Simulation summary

Calculations on CoPd2Ni9 (P4/mmm) with BEEF-vdW yield a density of states within about 0.4 eV of the Fermi level of 1.401 states/eV per atom, a spin polarisation near the Fermi level of -69.86 % and a largest spin moment on one atom of 1.824 μB. With HSE06, we obtain for cobalt hafnium germanide (Co2HfGe2) (I4/mmm) a computed band gap of 0.00 eV.